DFT results

Task: estimate the r2SCAN with HSE06 band edges result for a P dopant on a N site (PN) in Al3YN4 (Cm) (ordered alloy, lattice site 2a, coordination shell Al ×4 at avg. 2.02 Å, Δμ(P) = 0 eV, Δμ(N) = 0 eV w.r.t. the pure elements) (remark: not checked against measurements).
Answer: energy of formation for net charge 0 with the electron chemical potential at the VBM 0.81 eV and formation energy with the Fermi level at midgap 0.81 eV

Task: estimate the HSE06 on r2SCAN geometries result for an In atom (neighbours O at 2.15, 2.16, 2.20, 2.21, 2.26 and 2.35 Å; nearest metal Zn at 3.16 Å; 5.27 Å from the defect) at an O vacancy (charge +1; the missing O was bonded to 2 In and 2 Zn; nearest metals Zn at 1.9 Å, In at 2.1 Å, In at 2.4 Å, Ga at 3.0 Å and Zn at 3.4 Å) in amorphous InGaZnO4 (remark: a learned potential made the glass; it may ionize in a larger cell; this form is never the stable one in HSE06).
Answer: N_s↑ − N_s↓ in the atom's PAW sphere 0.003 electrons, p-projected spin density integrated over the atomic PAW sphere 0.000 electrons and n_d↑ − n_d↓ in the atom's PAW sphere 0.000 electrons

Task: estimate the HSE06-D3//r2SCAN+rVV10 result for Ru(EtCp)2 adsorbed on bare bixbyite Y2O3(111) (coverage 0.52 per nm², intact) (remark: not checked against measurements).
Answer: binding energy to the surface (negative if bound) -1.61 eV

Q: What does r2SCAN+rVV10 give for a free-standing (-111) slab of monoclinic (P21/c) Hf0.5Zr0.5O2 with 5 cation layers (layered Hf/Zr ordering, 6 adsorbed H2O per face, 44 Å² surface cell) (remark: not checked against measurements; some molecules are loosely bound and turn easily; sensitive to the arrangement of H)?
A: The mean M–(μ_3-O) bond distance on the face with the lower vacuum energy level is 2.12 Å, the mean net Bader charge of O with 3 nearest-neighbor cations at the face with the lower E_vac is -1.32 e, the mean M–(μ_4-O) bond distance on the face with the lower vacuum energy level is 2.18 Å, the mean net Bader charge of O with 4 nearest-neighbor cations at the face with the lower E_vac is -1.35 e, the mean bond distance of OH attached to 1 cation on the side with the lower vacuum level is 2.22 Å and the average Bader charge of OH bonded to 1 cation on the surface with the lower vacuum level is -0.71 e.